DFT results

PBEsol run on Ni20B6Sn3 in Fm-3m, +3% uniaxial strain along [111] finished: highest spin moment of any atom = 0.000 μ_B
PBEsol run on PtNi3GeSi3 in Pm, +1.5% biaxial strain in the (010) plane finished: DOS within ~0.2 eV of E_F = 0.331 states/eV per atom, energy relative to the unstrained structure = 2.864 meV/atom, average in-plane stress (tensile positive) = 2.498 GPa
HSE06@PBE run on Sn3GeSi2N8 in C2, +1.6% uniaxial strain along [010], other dimensions held finished: theoretical energy band gap = 2.00 eV
GFN1-xTB (tight binding) run on Ga2AlPAs2 in P3m1, trigonal, -2.4% axial strain in the [0001] direction finished: energy relative to the unstrained structure = 3.915 meV/atom, uniaxial stress (tension positive) = -2.426 GPa
LDA run on In in P63/mmc, hexagonal (remark: doubtful) finished: DOS within ~0.2 eV of E_F = 0.456 states/eV per atom, ⟨v_F⟩ = 10.18 10⁵ m/s
SevenNet-l3i5 (machine-learned potential) run on RuCoTiSi6 in Imm2, orthorhombic finished: formation enthalpy = -0.43 eV atom⁻¹
EAM (force field) run on PtNi4Cu5 in P4/mmm, tetragonal (remark: doubtful: it relaxed to a cell whose proportions differ from the given one's by over 8%) finished: minimum optical phonon frequency ω_min at the Γ point (imaginary modes negative) = 62.06 1/cm
PBEsol run on ordered Hf0.5Zr0.5O2 in P-4m2, tetragonal, (100) plane strained biaxially by +1.5% finished: energy relative to the unstrained structure = 4.273 meV/atom, average in-plane stress (tensile positive) = 4.010 GPa